Task: estimate the r²SCAN+rVV10 result for a surface Si atom (bonded to 3 Co and 3 Si, and to F of the adsorbate; 0.6 Å above the adsorbate-free surface's top heavy atom) beside reacted MoF6 (split into F4Mo (on Co and Si) and 2 × F (on Si)) on clean CoSi2(111) with the surface stacking sequence Si/Co/Si (areal coverage of 0.91 per square nanometer) (remark: other products may be lower).
Answer: shortest bond length Si-Co 2.35 Å, longest bond length Si-Co 2.41 Å, shortest bond length Si-Si 2.38 Å, longest bond length Si-Si 2.41 Å and bond length Si-F (to the adsorbate) 1.60 Å